First-principles data

Q: What does DD-r²SCAN give for a Ni dopant on an In site (Ni(In)) in bixbyite In2O3 (in its lowest form at each charge) (remark: not checked against measurements)?
A: The E(1+/0) - E_VBM is 1.31 eV, the pressure coefficient of ε(+1/0) − E_V is 20 meV/GPa and the pressure coefficient of the (+1/0) transition level relative to the conduction band, as depth below the CBM is 15 meV/GPa.

Task: estimate the r²SCAN with HSE06 band edges result for B on N's site in Si2CN4 in Aea2 (on the 8b site with 1 C neighbours at a mean 1.21 Å) (remark: the host's gap may be too narrow).
Answer: E(2+/1+) - E_VBM 1.24 eV, E_CBM - E(2+/1+) 4.53 eV, E(1+/0) - E_VBM 2.90 eV, E_CBM - E(1+/0) 2.87 eV, E(0/1-) - E_VBM 3.69 eV and E_CBM - E(0/1-) 2.08 eV

Q: What does DD-RSH-CAM give for an interstitial Cr atom (Cr(i)) in rhombohedral BaTiO3 in R3m, rhombohedral (remark: a lower state may be missing; less sure for a partly filled d or f shell; an unsure finite-size correction; this method missed its lab check)?
A: The E(6+/3+) - E_VBM is 0.79 eV and the E_CBM - E(6+/3+) is 4.51 eV.

Task: estimate the rev-vdW-DF2 result for bismuth atom replacing tungsten in a free-standing 2H-WS2 monolayer (remark: such values missed their lab check).
Answer: E(1+/0) - E_VBM -0.04 eV, E_CBM - E(1+/0) 1.91 eV, vacuum-referenced (+1/0) charge transition level -5.97 eV, E(0/1-) - E_VBM 0.87 eV, E_CBM - E(0/1-) 1.00 eV and vacuum-referenced (0/-1) charge transition level -5.06 eV

Task: estimate the HISS result for Cr on Si's site in 4H-SiC in P63mc (on the quasi-cubic site of Si, net spin 2 μB at charge 0 and 3 μB at charge -1) (remark: this method missed its lab check).
Answer: E(0/1-) - E_VBM 2.43 eV and E_CBM - E(0/1-) 1.26 eV
In the lab, SiC (4H, P63mc) shows a defect level below the conduction band of 0.15 eV (for Cr, acceptor).

Q: What does G₀W₀@r²SCAN + r²SCAN relaxation energies give for an interstitial Ru atom (Ru(i)) in ScAl7N8 in Cm, monoclinic (an ordered alloy) (remark: a lower state may be missing; not converged with the cell's size; less sure for a partly filled d or f shell; the host's gap may be too narrow; not checked against measurements)?
A: The E(1-/2-) - E_VBM is 4.69 eV.

Task: estimate the DD-r²SCAN result for Ge on N's site in wurtzite GaN in P63mc (net spin 2 μB at charge +3 and 3 μB at charge +2) (remark: one charge is never the lowest (negative U); the same atoms are lower as another defect; the spin is unsure).
Answer: E(3+/2+) - E_VBM 0.35 eV and E_CBM - E(3+/2+) 3.35 eV

Q: What does HSE06 give for an interstitial Ta atom (Ta(i)) in In4AsP3 in P-43m, cubic (an ordered alloy) (remark: a lower state may be missing; spin-orbit coupling matters here, and is left out; less sure for a partly filled d or f shell; a charge may not be stable; an unsure finite-size correction; this method missed its lab check)?
A: The E(5+/4+) - E_VBM is 0.24 eV and the E_CBM - E(5+/4+) is 0.91 eV.

Q: What does HSE06 give for vanadium on W's site in free-standing monolayer WSSe (Janus 2H) (remark: depends on the cell's size; such values missed their lab check)?
A: The E(1+/0) - E_VBM is -0.11 eV, the E_CBM - E(1+/0) is 2.35 eV and the vacuum-referenced (+1/0) charge transition level is -5.93 eV.

Task: estimate the r²SCAN result for the H-O pair (H(i)–O(i)) in ferroelectric orthorhombic HfO2 (in its lowest form at each charge) (remark: not checked against measurements).
Answer: E(1-/3-) - E_VBM 3.45 eV, pressure coefficient of ε(-1/-3) − E_V 6 meV/GPa and pressure coefficient of the (-1/-3) transition level relative to the conduction band, as depth below the CBM 5 meV/GPa

Q: What does DD-RSH-CAM + a hydrogenic model with r²SCAN's band mass give for an interstitial B atom (B(i)) in In3AlAs4 in P-43m, cubic (an ordered alloy) (remark: a lower state may be missing; spin-orbit coupling matters here, and is left out; this method missed its lab check)?
A: The E(1+/0) - E_VBM is 1.15 eV and the E_CBM - E(1+/0) is 0.00 eV.

Q: What does DD-RSH-CAM give for a Na dopant on a Zr site (Na(Zr)) in HfZrO4 in Cmmm, orthorhombic?
A: The E(1+/0) - E_VBM is 1.19 eV, the E_CBM - E(1+/0) is 5.26 eV, the E(0/2-) - E_VBM is 1.87 eV, the E_CBM - E(0/2-) is 4.58 eV, the E(2-/3-) - E_VBM is 1.92 eV and the E_CBM - E(2-/3-) is 4.53 eV.

Q: What does r²SCAN+rVV10 with HSE06 band edges give for an interstitial Ta atom (Ta(i)) in monoclinic As2Se3 (remark: a lower state may be missing; spin-orbit coupling matters here, and is left out; less sure for a partly filled d or f shell)?
A: The E(1+/1-) - E_VBM is 1.13 eV and the E_CBM - E(1+/1-) is 0.87 eV.

Task: estimate the r²SCAN with HSE06 band edges + a polaron self-interaction correction result for La on Ga's site in GaAl7N8 in Cm (an ordered alloy) (remark: less sure for a partly filled d or f shell; the host's gap may be too narrow).
Answer: E(1+/0) - E_VBM 0.94 eV and E_CBM - E(1+/0) 4.29 eV

Q: What does r²SCAN+rVV10 with HSE06 band edges + a hydrogenic model with r²SCAN's band mass give for an I substitutional (I(Te)) in trigonal Te in P3121, trigonal (remark: an unsure finite-size correction; spin-orbit coupling matters here, and is left out; this method missed its lab check)?
A: The E(1+/0) - E_VBM is 0.61 eV and the E_CBM - E(1+/0) is 0.00 eV.

Q: What does HSE06 give for interstitial O in amorphous In-Ga-Zn oxide (In:Ga:Zn = 1:1:2) (at a site where it rests at charge 0 as a peroxide ion, with O bonded to Ga at 2.14 Å, Zn at 2.16 Å, In at 2.22 Å, and O bonded to Ga at 1.91 Å, Zn at 2.10 Å, Zn at 2.11 Å) (remark: a learned potential made the glass; not checked against measurements, and a related check on crystals missed; one site in one model)?
A: The E(0/2-) - E_VBM is 1.53 eV.